Within DFT (PBEsol), MgHgTe2 [P4/mmm] is found to have a calculated bandgap of 0.00 eV.
GaAl2Sb3 [P3m1, trigonal] (at 4 GPa) was studied in HSE06@PBE, where its calculated lowest direct band-gap energy E_dir equals 1.447 eV.
Within vdW-DF-C09, PbCdSSe [R3m] (+3% biaxial strain in the (0001) plane, other dimensions held) is found to have a directionally averaged hole effective mass (harmonic mean) of 0.549 m₀, a ΔE vs. the undeformed cell of 17.63 meV atom⁻¹ and an average in-plane stress (σxx + σyy)/2 (tensile > 0) of 3.581 GPa.
InGaAl2N4 [I-4] (at 2.5 GPa) was studied in HSE06@PBE, where its calculated bandgap equals 3.39 eV.
PNbS4 [I-4, tetragonal] was studied in PBE+D3(BJ), where its E_f equals -0.41 eV/atom.
Within hybrid DFT (HSE06), RbNa5S6 [Amm2, orthorhombic] (-1.5% biaxial strain in the (010) plane) is found to have a calculated bandgap of 1.90 eV.
Within PET-OMat-S (machine-learned potential), ordered Sn0.5Ge0.5 [P3m1, trigonal] (-2.4% biaxial strain in the (0001) plane) is found to have a ΔE vs. the undeformed cell of 10.82 meV atom⁻¹ and an average in-plane stress (σxx + σyy)/2 (tensile > 0) of -2.444 GPa.
Within DFT (PBEsol), ordered W0.5Mo0.5S3 [Pmma, orthorhombic] (remark: doubtful: it relaxed to a cell whose proportions differ from the given one's by over 8%) is found to have an atomic volume of 28.6 Å³ per atom.